Computed values

* bare Ru(0001) surface, full inhibitor layer of imidazole (bound by imidazole → C3H3N2* + ½ H2), supercell area 1.57 nm², surface density 4.4 molecules per nm²: r2SCAN+rVV10 (remark: this form may be reached only by further steps) mean length of the C-Ru bonds to the surface 2.39 Å, mean length of the N-Ru bonds to the surface 2.18 Å, mean Bader charge of a molecule's largest adsorbed fragment -0.57 e, change in the cell's dipole moment from the uninhibited surface (positive if its positive end points outward) 0.41 e Å